Calculated properties

- pristine Mo(110) surface, reaction Me* → CH2* + H* (ligand's decomposition on a metal; following CH4 → Me* + H), 1.12 nm² surface cell: r2SCAN+rVV10 C-H distance at the transition state (a bond that the reaction breaks) 1.59 Å, lower bound on the transition state's imaginary frequency 1107 cm-1
- pristine Ru(0001), reaction Mo(PhEt)2 → C16H19Mo* + H* (by C-H scission; Mo(PhEt)2 = bis(ethylbenzene)molybdenum), 1.01 nm² supercell: r2SCAN+rVV10 (remark: crowded by its periodic images) C-H distance at the transition state (a bond that the reaction breaks) 1.44 Å, lower bound on the transition state's imaginary frequency 756 cm-1, zero-point correction to the transition-state energy (relative to the separated reactants) -0.36 eV